Formula; Symmetry; Method; Result
CrCo2Rh9; P4/mmm; r2SCAN; "Drude plasma energy ħΩ_p 5.99 eV; square root of the mean-square Fermi velocity 4.58 ×10⁵ m/s; ρλ 6.86 ×10⁻¹⁶ Ω m²; smallest intraband plasma frequency 5.90 eV; maximum plasma energy ħω_p 6.16 eV; ρ_0λ along the best axis 6.46 ×10⁻¹⁶ Ω m²"
Pt3CuB; R-3m; r2SCAN; "Drude plasma energy ħΩ_p 5.26 eV; square root of the mean-square Fermi velocity 5.40 ×10⁵ m/s; ρλ 11.0 ×10⁻¹⁶ Ω m²; smallest intraband plasma frequency 5.18 eV; maximum plasma energy ħω_p 5.29 eV; ρ_0λ along the best axis 10.7 ×10⁻¹⁶ Ω m²"
Ag5AuZn4; C2/m; r2SCAN; "Drude plasma energy ħΩ_p 6.03 eV; square root of the mean-square Fermi velocity 9.80 ×10⁵ m/s; ρλ 14.0 ×10⁻¹⁶ Ω m²; smallest intraband plasma frequency 5.70 eV; maximum plasma energy ħω_p 6.33 eV; ρ_0λ along the best axis 12.0 ×10⁻¹⁶ Ω m²"
Cr5Si3; I4/mcm; r2SCAN; "Drude plasma energy ħΩ_p 1.35 eV; square root of the mean-square Fermi velocity 1.23 ×10⁵ m/s; ρλ 36.3 ×10⁻¹⁶ Ω m²; smallest intraband plasma frequency 1.01 eV; maximum plasma energy ħω_p 1.86 eV; ρ_0λ along the best axis 21.2 ×10⁻¹⁶ Ω m²"
FrZnBi; P-6m2; r²SCAN+rVV10; "Drude plasma energy ħΩ_p 0.62 eV; square root of the mean-square Fermi velocity 6.17 ×10⁵ m/s; smallest intraband plasma frequency 0.06 eV; maximum plasma energy ħω_p 0.76 eV; ρ_0λ along the best axis 803 ×10⁻¹⁶ Ω m²"
Ta4NbRu; Cmmm; r2SCAN; "Drude plasma energy ħΩ_p 5.65 eV; square root of the mean-square Fermi velocity 5.59 ×10⁵ m/s; ρλ 9.37 ×10⁻¹⁶ Ω m²; smallest intraband plasma frequency 4.10 eV; maximum plasma energy ħω_p 6.30 eV; ρ_0λ along the best axis 7.39 ×10⁻¹⁶ Ω m²"
Sr2IrCu; R3m; r²SCAN+rVV10; "Drude plasma energy ħΩ_p 2.33 eV; square root of the mean-square Fermi velocity 3.34 ×10⁵ m/s; ρλ 39.4 ×10⁻¹⁶ Ω m²; smallest intraband plasma frequency 2.10 eV; maximum plasma energy ħω_p 2.74 eV; ρ_0λ along the best axis 39.1 ×10⁻¹⁶ Ω m²"
Ag2GaAl2; P-3m1; r2SCAN; "Drude plasma energy ħΩ_p 7.05 eV; square root of the mean-square Fermi velocity 9.49 ×10⁵ m/s; ρλ 10.3 ×10⁻¹⁶ Ω m²; smallest intraband plasma frequency 5.76 eV; maximum plasma energy ħω_p 7.62 eV; ρ_0λ along the best axis 9.13 ×10⁻¹⁶ Ω m²"
La2IrAg; P21/m; r2SCAN; "Drude plasma energy ħΩ_p 3.43 eV; square root of the mean-square Fermi velocity 4.31 ×10⁵ m/s; ρλ 19.2 ×10⁻¹⁶ Ω m²; smallest intraband plasma frequency 3.02 eV; maximum plasma energy ħω_p 4.00 eV; ρ_0λ along the best axis 14.9 ×10⁻¹⁶ Ω m²"
Pt2SbTe; R3m; r²SCAN+rVV10; "Drude plasma energy ħΩ_p 6.53 eV; square root of the mean-square Fermi velocity 9.49 ×10⁵ m/s; ρλ 11.4 ×10⁻¹⁶ Ω m²; smallest intraband plasma frequency 4.89 eV; maximum plasma energy ħω_p 7.21 eV; ρ_0λ along the best axis 9.49 ×10⁻¹⁶ Ω m²"
NaEuPd2Sn4; Amm2; r2SCAN; "Drude plasma energy ħΩ_p 4.41 eV; square root of the mean-square Fermi velocity 6.48 ×10⁵ m/s; ρλ 17.3 ×10⁻¹⁶ Ω m²; smallest intraband plasma frequency 4.20 eV; maximum plasma energy ħω_p 4.54 eV; ρ_0λ along the best axis 15.9 ×10⁻¹⁶ Ω m²"
Mo2CoRh5; Amm2; r2SCAN; "Drude plasma energy ħΩ_p 2.72 eV; square root of the mean-square Fermi velocity 2.27 ×10⁵ m/s; ρλ 18.7 ×10⁻¹⁶ Ω m²; smallest intraband plasma frequency 2.32 eV; maximum plasma energy ħω_p 3.13 eV; ρ_0λ along the best axis 14.5 ×10⁻¹⁶ Ω m²"
Ti2PdSn; P4/mmm; r2SCAN; "Drude plasma energy ħΩ_p 4.29 eV; square root of the mean-square Fermi velocity 4.64 ×10⁵ m/s; ρλ 13.4 ×10⁻¹⁶ Ω m²; smallest intraband plasma frequency 3.33 eV; maximum plasma energy ħω_p 4.69 eV; ρ_0λ along the best axis 11.5 ×10⁻¹⁶ Ω m²"
Ba3Ga3Si2; Cmcm; r2SCAN; "Drude plasma energy ħΩ_p 2.16 eV; square root of the mean-square Fermi velocity 4.30 ×10⁵ m/s; ρλ 47.6 ×10⁻¹⁶ Ω m²; smallest intraband plasma frequency 1.24 eV; maximum plasma energy ħω_p 3.16 eV; ρ_0λ along the best axis 23.8 ×10⁻¹⁶ Ω m²"
Ta3Mo4; R-3m; r2SCAN; "Drude plasma energy ħΩ_p 6.23 eV; square root of the mean-square Fermi velocity 7.53 ×10⁵ m/s; ρλ 9.85 ×10⁻¹⁶ Ω m²; smallest intraband plasma frequency 5.69 eV; maximum plasma energy ħω_p 6.49 eV; ρ_0λ along the best axis 9.17 ×10⁻¹⁶ Ω m²"
Y5Bi4As; I4/mmm; r²SCAN+rVV10; "Drude plasma energy ħΩ_p 1.72 eV; square root of the mean-square Fermi velocity 5.46 ×10⁵ m/s; ρλ 94.6 ×10⁻¹⁶ Ω m²; smallest intraband plasma frequency 1.69 eV; maximum plasma energy ħω_p 1.78 eV; ρ_0λ along the best axis 86.8 ×10⁻¹⁶ Ω m²"
SrPtGa6; P4/mmm; r2SCAN; "Drude plasma energy ħΩ_p 5.36 eV; square root of the mean-square Fermi velocity 9.06 ×10⁵ m/s; ρλ 16.1 ×10⁻¹⁶ Ω m²; smallest intraband plasma frequency 3.67 eV; maximum plasma energy ħω_p 6.03 eV; ρ_0λ along the best axis 12.8 ×10⁻¹⁶ Ω m²"
Ba2In3Ge; Cm; r2SCAN; "Drude plasma energy ħΩ_p 2.51 eV; square root of the mean-square Fermi velocity 4.44 ×10⁵ m/s; ρλ 36.2 ×10⁻¹⁶ Ω m²; smallest intraband plasma frequency 1.85 eV; maximum plasma energy ħω_p 3.11 eV; ρ_0λ along the best axis 25.3 ×10⁻¹⁶ Ω m²"
Sc6AuZn3; P21/m; r2SCAN; "Drude plasma energy ħΩ_p 1.52 eV; square root of the mean-square Fermi velocity 1.72 ×10⁵ m/s; ρλ 39.4 ×10⁻¹⁶ Ω m²; smallest intraband plasma frequency 1.42 eV; maximum plasma energy ħω_p 1.69 eV; ρ_0λ along the best axis 34.5 ×10⁻¹⁶ Ω m²"
Co5Ir3; Cmmm; r2SCAN; "Drude plasma energy ħΩ_p 5.67 eV; square root of the mean-square Fermi velocity 4.40 ×10⁵ m/s; ρλ 7.66 ×10⁻¹⁶ Ω m²; smallest intraband plasma frequency 5.31 eV; maximum plasma energy ħω_p 6.27 eV; ρ_0λ along the best axis 6.50 ×10⁻¹⁶ Ω m²"
La4O3N; Pm-3m; r2SCAN; "Drude plasma energy ħΩ_p 5.50 eV; square root of the mean-square Fermi velocity 7.37 ×10⁵ m/s; ρλ 12.2 ×10⁻¹⁶ Ω m²"
Sc2MnGeC; P4/mmm; r2SCAN; "Drude plasma energy ħΩ_p 1.68 eV; square root of the mean-square Fermi velocity 3.48 ×10⁵ m/s; ρλ 66.1 ×10⁻¹⁶ Ω m²; smallest intraband plasma frequency 1.55 eV; maximum plasma energy ħω_p 1.90 eV; ρ_0λ along the best axis 52.2 ×10⁻¹⁶ Ω m²"
Y5PdIn2; Pbam; r2SCAN; "Drude plasma energy ħΩ_p 1.84 eV; square root of the mean-square Fermi velocity 2.26 ×10⁵ m/s; ρλ 35.1 ×10⁻¹⁶ Ω m²; smallest intraband plasma frequency 1.48 eV; maximum plasma energy ħω_p 2.03 eV; ρ_0λ along the best axis 30.2 ×10⁻¹⁶ Ω m²"
Y2Pt5Cu5; Pmmm; r2SCAN; "Drude plasma energy ħΩ_p 4.12 eV; square root of the mean-square Fermi velocity 5.24 ×10⁵ m/s; ρλ 16.0 ×10⁻¹⁶ Ω m²; smallest intraband plasma frequency 3.50 eV; maximum plasma energy ħω_p 5.11 eV; ρ_0λ along the best axis 11.1 ×10⁻¹⁶ Ω m²"
SrMgPd2Zn2; P-3m1; r2SCAN; "Drude plasma energy ħΩ_p 5.64 eV; square root of the mean-square Fermi velocity 7.93 ×10⁵ m/s; ρλ 13.0 ×10⁻¹⁶ Ω m²; smallest intraband plasma frequency 4.05 eV; maximum plasma energy ħω_p 6.28 eV; ρ_0λ along the best axis 10.8 ×10⁻¹⁶ Ω m²"
Hf6IrAl2; P-62m; r2SCAN; "Drude plasma energy ħΩ_p 3.74 eV; square root of the mean-square Fermi velocity 3.55 ×10⁵ m/s; ρλ 13.6 ×10⁻¹⁶ Ω m²; smallest intraband plasma frequency 2.17 eV; maximum plasma energy ħω_p 5.71 eV; ρ_0λ along the best axis 6.73 ×10⁻¹⁶ Ω m²"
Zn4InSe5; R3m; r²SCAN+rVV10; "Drude plasma energy ħΩ_p 0.50 eV; square root of the mean-square Fermi velocity 1.49 ×10⁵ m/s; ρλ 352 ×10⁻¹⁶ Ω m²; smallest intraband plasma frequency 0.17 eV; maximum plasma energy ħω_p 0.61 eV; ρ_0λ along the best axis 241 ×10⁻¹⁶ Ω m²"
Ti4C2BiS; P-6m2; r2SCAN; "Drude plasma energy ħΩ_p 4.10 eV; square root of the mean-square Fermi velocity 4.58 ×10⁵ m/s; ρλ 15.6 ×10⁻¹⁶ Ω m²; smallest intraband plasma frequency 2.35 eV; maximum plasma energy ħω_p 4.74 eV; ρ_0λ along the best axis 11.8 ×10⁻¹⁶ Ω m²"
ZrNi5Zn7; Imm2; r2SCAN; "Drude plasma energy ħΩ_p 3.48 eV; square root of the mean-square Fermi velocity 3.32 ×10⁵ m/s; ρλ 14.7 ×10⁻¹⁶ Ω m²; smallest intraband plasma frequency 2.69 eV; maximum plasma energy ħω_p 4.33 eV; ρ_0λ along the best axis 10.5 ×10⁻¹⁶ Ω m²"
CaLaAu4; I-4m2; r2SCAN; "Drude plasma energy ħΩ_p 3.55 eV; square root of the mean-square Fermi velocity 5.19 ×10⁵ m/s; ρλ 23.3 ×10⁻¹⁶ Ω m²; smallest intraband plasma frequency 3.34 eV; maximum plasma energy ħω_p 3.93 eV; ρ_0λ along the best axis 19.9 ×10⁻¹⁶ Ω m²"
Y3ZrPt12; P4/mmm; r2SCAN; "Drude plasma energy ħΩ_p 3.99 eV; square root of the mean-square Fermi velocity 4.18 ×10⁵ m/s; ρλ 15.1 ×10⁻¹⁶ Ω m²; smallest intraband plasma frequency 3.66 eV; maximum plasma energy ħω_p 4.15 eV; ρ_0λ along the best axis 13.7 ×10⁻¹⁶ Ω m²"
Pd7Ge2Sb; I4/mmm; r2SCAN; "Drude plasma energy ħΩ_p 4.94 eV; square root of the mean-square Fermi velocity 6.60 ×10⁵ m/s; ρλ 14.0 ×10⁻¹⁶ Ω m²; smallest intraband plasma frequency 4.67 eV; maximum plasma energy ħω_p 5.08 eV; ρ_0λ along the best axis 13.2 ×10⁻¹⁶ Ω m²"